First-principles data

InGaZnO4 (amorphous, quench rate = 3 K/ps), In atom (bonded to 6 O; 3.72 Å from the defect) at an O vacancy holding one H (charge +1; as H on metal; the missing O was bonded to 2 In and 1 Ga; nearest metals Ga at 1.9 Å, In at 2.0 Å, In at 2.4 Å, Ga at 3.3 Å and Zn at 3.4 Å)
functional: HSE06 on r2SCAN geometries
remark: such values missed their lab check, which had only other elements; a learned potential made the glass
quadrupole coupling C_Q of ¹¹⁵In: -254 MHz

α-cristobalite SiO2(101) with 4.9 Q³ silanols/nm², O atom (bonded to O and Si of the surface) of adsorbed atomic O, adsorbate coverage of 0.61 per nm²
functional: r2SCAN ΔSCF on r2SCAN+rVV10 geometries
remark: not checked against measurements; at best metastable, as a reacted form is lower; a bond of the surface opens
initial-state part of the O 1s shift (relative to O bonded to 2 H in gaseous H2O): 1.82 eV

breakdown of HCOOH* into HCO* and OH* on an Ir(111) surface carrying a preadsorbed F layer of 11.6 atoms per nm², 1.03 nm² of surface per periodic cell
functional: rev-vdW-DF2
remark: not checked against measurements
reaction energy (each species adsorbed separately): 0.31 eV

hexagonal AlN (P63mc, hexagonal), Al vacancy at the threading screw (c-type) dislocation, b = [0001], u = [0001], lowest-energy core of those found, linear defect density 1/(10.0 Å)
functional: r²SCAN
remark: this method missed its lab check in Si; the core shifts or is rebuilt, so it depends on the defects' spacing
binding energy to the dislocation (positive if they attract, Fermi level 1.18 eV above the valence band): 8.56 eV
binding energy to the dislocation (positive if they attract, Fermi level 3.33 eV above the valence band): 4.30 eV

amorphous HfO2 with 6.7 OH per nm², reaction aniline → aniline* (which only swaps a proton with the surface), 1.19 nm² cell
functional: optB88-vdW//r2SCAN+rVV10
remark: not checked against measurements; one patch of a glass that a learned potential made; other bonds change too; the step only swaps a proton, and leaves the molecule whole
reaction energy (from the separated reactants to the adsorbed products): -1.39 eV

the gas-phase reaction Ru(C6H6)(dmbd) → Ru(dmbd) + C6H6, dmbd: 2,3-dimethylbutadiene
functional: a collision-limit estimate on PBE0-D3(BJ)
remark: not checked against measurements
log10 of an upper bound on the high-pressure rate constant in s⁻¹ (200 °C): -13.3
log10 of an upper bound on the high-pressure rate constant in s⁻¹ (300 °C): -7.7
log10 of an upper bound on the high-pressure rate constant in s⁻¹ (400 °C): -3.7

gaseous TiH2Cl2⁺, doublet, rearranged, cation of: dichlorodihydridotitanium
functional: ωB97X-D3(BJ)
zero-point energy: 0.501 eV
lowest harmonic wavenumber: 88 cm-1
highest harmonic wavenumber: 4106 cm-1

the reaction CH3CHCH2* → CH3CCH2* + H* on Cu(111)
functional: rev-vdW-DF2
C-H distance in the transition state (breaking bond): 1.77 Å
magnitude of the transition state's imaginary frequency (rigid slab): 750 cm-1
net Bader charge on the adsorbate in the transition state: -0.26 e
zero-point correction to the forward barrier: -0.20 eV

4H-SiC(0001) with all other sites capped by H, reaction CH3* → CH2* + H* (decomposition of an adsorbed fragment; the group's H moves to a surface Si atom that is two bonds from its site) at two neighbouring top atoms (Si-CH3 and bare Si), cell cross-section 0.98 nm² parallel to the surface
functional: HSE06-D3(BJ)//r2SCAN+rVV10
remark: not checked against measurements
reaction energy: 0.58 eV

TiN(100) (clean surface), inhibitor layer of dichlorodimethylsilane (bound by SiMe2Cl2 → SiC2H6Cl* + Cl*), cell footprint 1.78 nm²
functional: RPBE//r2SCAN+rVV10
remark: r2SCAN+rVV10 missed its lab check on layers' densities and losses; its electronic state is in doubt
saturation coverage (until sites run out or further molecules gain over 0.5 eV less than the first): 1.7 molecules per nm²

Si3≡Si• dangling bond near the Si2N2O/Si(001) interface, 1.0 Å into the Si from interface 2, total charge 0, reaction: Si-H → bare Si + H in a nearby bond
functional: r²SCAN
remark: one path at one site in one model; only H's modes are counted; the same calculation in HSE06 missed its lab check
zero-point correction to the forward barrier (with hydrogen): -0.067 eV
zero-point correction to the forward barrier (with deuterium): -0.047 eV
zero-point correction to the reverse barrier (with hydrogen): -0.056 eV
zero-point correction to the reverse barrier (with deuterium): -0.039 eV
zero-point correction to the reaction energy (with hydrogen): -0.011 eV
zero-point correction to the reaction energy (with deuterium): -0.008 eV

Mo adatom defect in free-standing monolayer MoSe2 (2H phase)
functional: HSE06
remark: the same atoms are lower as another defect; not checked against measurements
binding energy of the free neutral atom to the sheet (positive if bound): 0.53 eV

amorphous SiO2 with one OH group to six Si (modelled as Si36O75H6), one NH3 molecule, at one cell's lowest site, centred 2.52 Å from the nearest atom of the undisturbed glass, closest contact N to H 1.65 Å, at rest
functional: r2SCAN+rVV10
remark: the glass is a bond-switching model
Bader charge of the molecule: 0.06 e
longest bond length in the molecule: 1.020 Å
largest displacement of an atom of the glass: 1.13 Å
strain energy of the glass: 0.26 eV

gaseous Ti(MeCp)Br3⁺, doublet, cation of: tribromo(methylcyclopentadienyl)titanium
functional: ωB97X-D3(BJ)
Hirshfeld charge on the Ti atom: 0.30 e
Hirshfeld charge on the methylcyclopentadienyl ligand: 0.70 e
least positive Hirshfeld charge on one Br atom: -0.02 e
most positive Hirshfeld charge on one Br atom: 0.05 e
Hirshfeld spin population on the Ti atom: 0.04
Hirshfeld spin population on the methylcyclopentadienyl ligand: 0.71

anatase TiO2 supercell of 8 formula units with 1 Ba substituting for Ti and 2 F for O, lowest-energy configuration found, relaxed to zero stress, space group P-42m
functional: GGA-PBEsol
remark: not checked against measurements
theoretical band gap: 1.99 eV

antipolar orthorhombic (Pbca) Hf0.5Zr0.5O2 with Gd on 6.25% of the cation sites, Sc on 6.25% of the cation sites and compensating vacancies on 3.12% of the O sites, stress-free, one quasi-random Hf14Zr14Gd2Sc2O62 cell
functional: LDA
remark: not checked against measurements; the polar phase is strongly distorted
energy relative to the polar Pca21 phase: 2.2 meV per formula unit

additional O atom in a-Ta50N32O18, average over simulation cells, zero-point energy not included
functional: r²SCAN
remark: not checked against measurements; a learned potential made the glass
solution energy at the most stable site (per atom, from triplet O2 gas): -4.29 eV

bare, distorted (100) surface of cubic TaN, surface Ta atom (bonded to 5 N, and to P of the adsorbate; 0.6 Å below the adsorbate-free surface's top heavy atom) beside intact adsorbed PH3, adsorbate coverage of 0.65 per nm²
functional: RPBE ΔSCF on r2SCAN+rVV10 geometries
remark: its lab check passed, but had no case like this; the thin slab distorts; the surface is metastable, as it has a lower form; the slab is probably too thin, so it may be 0.4 eV off; its calibration, in a metal, may not carry over
core-level Ta 4f7/2 binding energy (from the Fermi level, calibrated to one measured line): 23.67 eV

H-covered Si(001)-2×1 with unrebonded SB steps, reaction Si2H6(g) + H* → SiH3* + SiH4(g) (exchange with a surface group; the molecule's Si atom gives one of its own H atoms to the leaving group, and takes the surface's) at a surface Si atom at a step's edge, 4.73 nm² cell
functional: r2SCAN+rVV10
Si-Si distance at the transition state (a bond that the reaction forms): 3.06 Å
Si-H distance at the transition state (a bond that the reaction forms, shorter of two): 1.56 Å
Si-H distance at the transition state (a bond that the reaction forms, longer of two): 2.21 Å
Si-Si distance at the transition state (a bond that the reaction breaks): 2.61 Å
Si-H distance at the transition state (a bond that the reaction breaks, shorter of two): 1.52 Å
Si-H distance at the transition state (a bond that the reaction breaks, longer of two): 1.82 Å

trifluoroacetylacetone (enol) adsorbed on a free monolayer of MoS2, molecular adsorbate, areal density 0.72 nm⁻²
functional: r2SCAN+rVV10
remark: not checked against measurements
adsorption energy (negative if bound): -0.55 eV

amorphous indium-gallium oxide (1:1 In:Ga), O atom (bonded to 2 In and 2 Ga at 2.00 to 2.21 Å), quenched structure 2, no defects
functional: r2SCAN with semicore states
remark: such values missed their lab check; a learned potential made the glass; the sign means little, as η is near 1
quadrupole coupling C_Q of ¹⁷O: 2.46 MHz

H3PO4-induced splitting of the Si–N bond in a water-solvated silicon nitride cluster (Si(NH2)F2-N(SiH3)2), with 3 extra explicit water molecules and 1 M etchant, via an associative route
functional: PBE0-D3(BJ)/SMD//B3LYP-D4
remark: this method missed its lab check; the change with temperature is unreliable; ωB97M-V's Si-N barriers are far below those from measured etch rates
log10 of the Eyring rate per bond in s⁻¹ (80 °C, 1 mol/L of etchant): 5.5
log10 of the Eyring rate per bond in s⁻¹ (160 °C, 1 mol/L of etchant): 4.8

dissociative ionization of gaseous CF3NO to CF3⁺ + NO + 2e⁻ by electron impact, parent molecule: trifluoronitrosomethane
functional: ωB97M-V//ωB97X-D3(BJ)
thermochemical threshold energy at 0 K: 10.65 eV

interstitial H near the a-HfO2/a-Al2O3 interface, z = 1.4 Å into a-Al2O3 (z = 0 at interface 2), nearest bonded atoms 1 O at q = +1 and 2 Hf at q = -1
functional: HSE06
remark: one site in one model
net spin moment (charge state +1): 0.00 μB
length of the H atom's shortest bond, to O (charge state +1): 0.965 Å
intrinsic atomic orbital (IAO) charge of the H atom (charge state +1): 0.40 e

ZrCp(NMe2)3 adsorbed on bare Ru(0001), molecular adsorbate, areal density 0.99 nm⁻²
functional: r2SCAN+rVV10
net Bader charge on the adsorbate: -0.06 e
work function change on adsorption: -2.01 eV

Rh(111) with an adatom, reaction Rh(acac)* + Hacac(g) → Rh(acac)2* + 0.5 H2(g) at the added Rh atom (originally bonded to 3 Rh), 1.55 nm² cell
functional: RPBE//r2SCAN+rVV10
remark: not checked against measurements; its electronic state is in doubt; r2SCAN+rVV10's magnetism here may be an artefact
reaction energy of the ligand's uptake: 0.53 eV

fluorinated wurtzite ZnO(10-10), with 11.9 F per nm², ligand transfer F* + Hacac → acac* + HF, which hands acac to a top Zn atom (originally bonded to 4 F and 1 O), 1.34 nm² cell
functional: transition-state theory on ωB97M-V//r2SCAN+rVV10
remark: r2SCAN+rVV10 missed its lab check on barriers; a higher saddle may lie on the way; the products lie above the transition state; the surface is metastable, as it has a lower form
log10 of the rate constant of crossing the barrier in s⁻¹ (from the adsorbed state, 150 °C): 6.1
log10 of the rate constant of crossing the barrier in s⁻¹ (from the adsorbed state, 250 °C): 7.2
log10 of the rate constant of crossing the barrier in s⁻¹ (from the adsorbed state, 350 °C): 8.0

gas-phase dissociative electron attachment e⁻ + GeMe3(NHtBu) → GeMe2(NHtBu)⁻ + CH3
functional: r2SCAN-D4//ωB97X-D3(BJ)
remark: not checked against measurements
thermochemical threshold energy at 0 K: 1.76 eV

adsorbate-free GaN(10-10), ordered monolayer of the thiol C8H18S (R-SH → RS* + H*, R = octyl, H* on a surface anion), packing density 2.43 molecules/nm², 2 per supercell
functional: optB88-vdW on rev-vdW-DF2 geometries
remark: this kind of calculation missed its lab check; such changes were mostly too negative
change in work function on coating (the step in the vacuum level, with no band bending): -0.72 eV

aqueous TiF3-OTi(OH)3 + HCl reaction (Ti–O cleavage, TiO2 cluster model), with 3 extra waters treated explicitly, 1 mol L⁻¹ preassembled etchant, metal first coordinates the incoming group
functional: r2SCAN-D4/SMD//B3LYP-D4
remark: this method missed its lab check; includes the metal's uptake of water; the metal may hold too few waters; forms with a further bridge, which can be much lower, were left out
Gibbs energy of the reactant complex relative to the separated reactants (25 °C): -23.8 kJ/mol
Gibbs energy of the first transition state relative to the separated reactants (Ti-Cl forms, 25 °C): -9.4 kJ/mol
Gibbs energy of the first intermediate relative to the separated reactants (with the bond whole and a new group other than water on the metal, 25 °C): -35.0 kJ/mol
Gibbs energy of the second transition state relative to the separated reactants (H transfer, 25 °C): -12.4 kJ/mol
Gibbs energy of the second intermediate relative to the separated reactants (with the bond whole and a new group other than water on the metal, 25 °C): -16.5 kJ/mol
Gibbs energy of the third transition state relative to the separated reactants (Ti-O breaks, 25 °C): 18.2 kJ/mol

gas-phase reaction MoCl5(PMe3) → MoCl5 + PMe3
functional: CCSD(T)//PBE0-D3(BJ)
bond dissociation enthalpy at 298 K: 142.9 kJ/mol

the gas-phase protolysis WH2Cp2 + HI → WH2CpI + CpH
functional: ωB97X-D3(BJ)
W-I distance (new bond in the first product): 2.57 Å
W-I Mayer bond order (new bond in the first product): 1.15
Hirshfeld charge on the W in the first product: 0.22 e
H-C distance (new bond in the second product): 1.11 Å
H-C Mayer bond order (new bond in the second product): 0.92